Computed values

At the HSE06 level, HgPb2SeTe2 (I4/mmm) (remark: doubtful: it includes the strain energy of another functional's geometry) shows a formation energy of -0.3 eV per atom.
At the r²SCAN level, Cu3Pt2Co2 (I4mm) shows a unit-cell edge length a of 2.679 Å, a c-axis lattice parameter of 24.59 Å, a density of 13.14 g/cc and a mean NN distance of 2.558 Å.
According to PET-OMat-S (machine-learned potential), CrMn8 (I4/mmm) (remark: without LO-TO splitting) has a top zone-centre optical mode of 257 1/cm.
According to OFR2, delta-tantalum mononitride (at 5 GPa) has a DOS near EF (about ±0.2 eV) of 0.408 states/eV per atom and a mean Fermi velocity ⟨vF⟩ of 9.927 10⁵ m/s.